Computed values

## disordered RuO2 on Ru(0001) with an OH density of 3.8 nm⁻² (ruthenium native-oxide model), reaction MoOCl4 → MoCl4* + O*, 1.57 nm² cell
RPBE//r2SCAN+rVV10 results
remark: r2SCAN+rVV10 missed its lab check on barriers; its electronic state is in doubt; one patch of a glass that a learned potential made; the reference surface relaxed to a lower form; the surface rearranged as it relaxed
transition-state energy (relative to the separated reactants): 0.53 eV

## the aqueous cleavage of the Si-O bond of SiF2-O in the ring SiF2O(SiH2O)4 (a cluster model of SiO2) by F⁻, 3 further explicit waters, etchant at 1 mol/L, associative path
ωB97M-V/C-PCM//B3LYP-D4 results
remark: this method missed its lab check; the change with temperature is unreliable
log10 of the Eyring rate per bond in s⁻¹ (80 °C, 1 mol/L of etchant): 5.1

## gas-phase ion-pair formation e⁻ + PCl2(NEtMe) → PCl(NEtMe)⁺ + Cl⁻ + e⁻
r2SCAN-D4//ωB97X-D3(BJ) results
remark: not checked against measurements
thermochemical threshold energy at 0 K: 6.46 eV

## LaYO3 perovskite, stress-free, space group Pnma, pseudocubic axes a ≤ b ≤ c, single domain at 0 K and fixed strain
r2SCAN+rVV10 with PBEsol's Born charges and ε∞ results
static permittivity along a: 30.2
static permittivity along b: 30.2
static permittivity along c: 55.0

## Zn+Ti co-substituted rocksalt AlN (cation-site fractions: 16.7% Zn, 16.7% Ti), stress-free, one quasi-random Al32Zn8Ti8N48 cell
PBEsol results
remark: not checked against measurements
lattice constant a: 4.127 Å

## gas-phase dissociation PCl2(OEt)⁺ → PCl(OEt) + Cl⁺
ωB97M-V//ωB97X-D3(BJ) results
remark: not checked against measurements
dissociation energy at 0 K: 7.39 eV

## gas-phase dipolar dissociation GeCl3(OAc) + e⁻ → GeCl3⁻ + OAc⁺ (rearranged) + e⁻
PBE0-D3(BJ)//ωB97X-D3(BJ) results
remark: not checked against measurements
thermochemical threshold energy at 0 K: 7.64 eV

## YRh2Si2 (space group I4/mmm), (001) top surface, current in that plane and perpendicular to [100], single crystal with fully diffuse surfaces
r2SCAN + a Boltzmann size-effect model results
remark: not checked against measurements; its bulk resistivity comes from a calculation that missed its lab check
thin-film resistivity at 295 K (5 nm thick): 50.0 μΩ cm
thin-film resistivity at 295 K (10 nm thick): 38.3 μΩ cm
thin-film resistivity at 295 K (20 nm thick): 31.7 μΩ cm

## In-Ga-Zn oxide (amorphous, 3:1:2 metal atomic ratio), Zn atom (neighbours O at 1.93, 2.00 and 2.04 Å; H at 1.67 Å; nearest metal Zn at 2.66 Å; 1.67 Å from the defect) at an O vacancy holding one H (charge +1; as H on metal; the missing O was bonded to 2 In and 2 Zn; nearest metals Zn at 1.9 Å, In at 2.1 Å, In at 2.9 Å, Zn at 3.1 Å and Ga at 3.1 Å)
LAK ΔSCF on r2SCAN geometries results
remark: not checked against measurements; a learned potential made the glass; without the cell's charged background, about 0.2 eV higher per unit of positive charge
core-level Zn 2p binding-energy shift (relative to its element's mean in the defect-free film): 0.18 eV

## Ti–Au pair (neutral atoms, isolated), lowest electronic state found, head-on collision, by centre-of-mass energy
scalar-relativistic ωB97M-V results
remark: not checked against measurements
distance of closest approach (at 1 eV): 1.917 Å
distance of closest approach (at 3 eV): 1.809 Å
distance of closest approach (at 10 eV): 1.600 Å
distance of closest approach (at 30 eV): 1.364 Å
distance of closest approach (at 100 eV): 1.096 Å
distance of closest approach (at 300 eV): 0.865 Å

## gaseous CuHCl, name: chlorohydridocopper
binary-encounter-Bethe (BEB) theory on Hartree-Fock orbitals with an ωB97M-V threshold results
remark: not checked against measurements; Hartree-Fock's electronic state may differ from DFT's
total electron-impact ionization cross section at 12 eV: 0.355 Å²
total electron-impact ionization cross section at 15 eV: 1.46 Å²
total electron-impact ionization cross section at 20 eV: 3.15 Å²
total electron-impact ionization cross section at 30 eV: 5.25 Å²
total electron-impact ionization cross section at 50 eV: 6.82 Å²
total electron-impact ionization cross section at 70 eV: 7.08 Å²

## gas-phase dissociative ionization e⁻ + BMe2(StBu) → BMe(StBu)⁺ + CH3 + 2 e⁻
B2GP-PLYP-D3(BJ)//ωB97X-D3(BJ) results
remark: not checked against measurements
thermochemical threshold energy at 0 K: 10.04 eV

## Si28B24N54C8H10 model of amorphous SiBCN with 8 at.% hydrogen, reaction Si-C + H2 → Si-H + H-C of one molecule with one Si-C bond, at one 1.82 Å bond picked for a low transition state, with the attacked Si bonded to 3 N and 1 C, and the leaving C to 1 B and 2 Si at angles of 106° and 133° to the bond
PBE0-D3(BJ) on r2SCAN+rVV10 geometries results
remark: the glass is a bond-switching model; this glass's gap and easiest reactions may be those of defects; the attacked bond doesn't fully break
computed gap of the cell at Γ (at the transition state): 3.71 eV
computed gap of the cell at Γ (in the product): 4.23 eV

## Ni2Zn3Si (space group Fd-3m), r2SCAN structure
r2SCAN + Boltzmann transport with a constant mean free path results
remark: this method missed its lab check
apparent carrier density from the size of the mean Hall coefficient at 295 K: 2.86 ×10²² cm⁻³
Hall mobility at 295 K per nm of mean free path: 1.70 cm²/(V s)

## α-quartz SiO2 (space group P3221), As on Si's site, charge 0, spin 1/2, about C2 symmetry, nucleus: Si with 4 O at 1.61 to 1.62 Å, 4.73 Å from the atom with the most spin, mean of 2 alike
HSE06 results
remark: this charge is never the stable one; the isotropic part lacks core polarization
isotropic ²⁹Si hyperfine coupling a: 0.41 MHz
axial ²⁹Si hyperfine coupling b (A∥ = a + 2b): -0.14 MHz

## WOF4 + HI → W(OH)F4I (addition, gas phase)
transition-state theory with Eckart tunneling on ωB97M-V//ωB97X-D3(BJ) results
remark: not checked against measurements; may be far slower at low pressure
log10 of the rate constant in cm³ molecule⁻¹ s⁻¹ (100 °C, high-pressure limit): -27.5
log10 of the rate constant in cm³ molecule⁻¹ s⁻¹ (200 °C, high-pressure limit): -24.5
log10 of the rate constant in cm³ molecule⁻¹ s⁻¹ (300 °C, high-pressure limit): -22.5
log10 of the rate constant in cm³ molecule⁻¹ s⁻¹ (400 °C, high-pressure limit): -21.0

## gaseous Mo(OH)5
PBE0-D3(BJ) results
dipole moment: 1.46 D
HOMO energy: -6.71 eV
computed HOMO-LUMO gap: 4.44 eV
zero-point energy: 183.0 kJ/mol
standard entropy at 298 K: 392 J/(mol K)
harmonic wavenumber of the strongest infrared band: 676 cm-1

## parallel bilayer of PtSe2 on HfS2 with its upper layer shifted 7/12 of the cell's long diagonal from AbC CaB stacking, sites lettered from the bottom, anions in capitals, strained to a common lattice, AbC AbC is at 1/3
r2SCAN+rVV10 results
remark: not checked against measurements
energy relative to AbC AbC stacking: 17.19 meV per unit cell
interlayer spacing between the facing atomic planes: 3.202 Å
electrostatic potential step (vacuum above minus below): 13.2 mV

## polar orthorhombic (Pca2_1) ZrO2, Al on 3.12% of cation sites, Ga on 3.12% of cation sites, compensating O vacancies on 1.56% of O sites, stress-free, one quasi-random Zr30AlGaO63 cell, single domain, axis 1 the long one and 3 along the polarization as counted from fluorite
r2SCAN+rVV10 results
remark: not checked against measurements; functionals disagree widely
piezoelectric constant e33: -1.51 C/m²

## wz-ZnO with a cation-site Mg concentration of 50%, (0001) film at +1% biaxial strain, one quasi-random Zn24Mg24O48 cell, uniform polarization reversal through the layered hexagonal structure
PBEsol results
remark: not checked against measurements
switching barrier: 119.2 meV per formula unit
energy of the reversed state relative to the start, with the dopants left in place: 0.0 meV per formula unit

## CdTe (cadmium telluride) (space group F-43m), interstitial lithium at a coherent (111) twin boundary, a rotation twin, charge +1
r2SCAN results
remark: not checked against measurements
segregation energy (on the lowest site in the fault, negative if bound, from the side of the polar fault on which the guest's energy is lower): 0.131 eV
segregation energy (on the lowest site near the fault, negative if bound, from the side of the polar fault on which the guest's energy is lower): -0.002 eV

## β-gallium oxide, C-vacancy pair (C_O–Vac_O), charge +2, at a 3-fold site of O and a 4-fold site of O, C1 symmetry, local vibrational mode: the only one
r2SCAN results
remark: its lab check passed, but had no case like this; the structure may be metastable in r2SCAN; may lie within the host's longitudinal optical band
harmonic wavenumber: 825 cm-1

## gaseous Rh(EtCp)(CO)
PBE0-D3(BJ)//ωB97X-D3(BJ) results
energy of the triplet relative to the singlet: 3.0 kJ/mol

## gas-phase dissociative electron attachment e⁻ + Si(OH)2(OMe)2 → Si(OH)(OMe)2⁻ + OH
B2GP-PLYP-D3(BJ)//ωB97X-D3(BJ) results
remark: not checked against measurements
thermochemical threshold energy at 0 K: 4.53 eV